Calculated properties

crystal & symmetry & system & theory & result \\
\hline
Sr$_{2}$TeI$_{2}$ & P$\bar{3}$m1, #164 & (0001) in-plane biaxial strain of +2% & HSE06+D3 & volume 44.0 Å³ per atom \\
LaZrPd2Sb2 & P-3m1 & - & HSE & formation energy -1.16 eV per atom \\
Ni$_{2}$Pt$_{3}$ & C2/m, #12 & in the unit cell of Rh$_{3}$Ni$_{2}$ & GGA-PBEsol & density of states within about 0.2 eV of the Fermi level 1.646 states/eV per atom; spin polarisation near the Fermi level -16.33 %; largest spin moment on one atom 0.410 μB \\
HgRb$_{2}$F$_{5}$ & P4/mmm, #123 & - & HSE & volume 21.8 Å³ per atom \\
PtWGe & P4/nmm, #129 & - & GGA-PBEsol & resistivity times mean free path, ρλ (along c) 31.43 10⁻¹⁶ Ω m²; Poisson's ratio (Hill average) 0.344; longitudinal speed of sound in a polycrystal 3.913 km/s; transverse speed of sound in a polycrystal 1.910 km/s; elastic Debye temperature 254.0 K \\
Si$_{3}$GeC$_{6}$ & Cm, #8 & - & r²SCAN & lowest optical phonon at the zone centre (negative if imaginary) 171.6 cm⁻¹ \\
Ga$_{4}$InSb$_{5}$ & R3m, #160 & (0001) in-plane biaxial strain of +2.4% & r²SCAN & strain normal to the (0001) plane -1.076 % \\
Si5C2Ge3 & R3m & - & r2SCAN+SOC & formation energy 0.34 eV per atom \\